Crystal; Symmetry; Method; States at the Fermi level [per eV per atom]
AgCaFeP; P4/nmm, #129; r2SCAN meta-GGA; 0.41
BIrMgPt; Amm2, #38; r2SCAN meta-GGA; 0.21
Al₂PdRh; P4/mmm, #123; r2SCAN meta-GGA; 0.27
As₂PSbTi₄; P3̄m1, #164; r2SCAN meta-GGA; 0.60
Al₁₀Rh₂Sr; Cmcm, #63; r2SCAN meta-GGA; 0.15
La6AuN; R-3; r2SCAN meta-GGA; 0.69
Al₄IrNiY₂; Amm2, #38; r2SCAN meta-GGA; 0.54
CaIn₂Rh; Cmcm, #63; r2SCAN meta-GGA; 0.46
TiMnCoRh; F-43m; r2SCAN meta-GGA; 0.39
Cu₄ScY₃; P4/mmm, #123; r2SCAN meta-GGA; 0.56
Fe₃Ni₄Pt₄; Immm, #71; r2SCAN meta-GGA; 0.74
AlBa₂Pd₆Sn; C2/m, #12; r2SCAN meta-GGA; 0.34
Au₅GeMg₂; Cmmm, #65; r2SCAN meta-GGA; 0.26
Ir3B2; Fdd2; r2SCAN meta-GGA; 0.57
AlFe₈Ta₂Ti; P3m1, #156; r2SCAN meta-GGA; 0.64
ScZr2Cu3; P4/mmm; r2SCAN meta-GGA; 0.62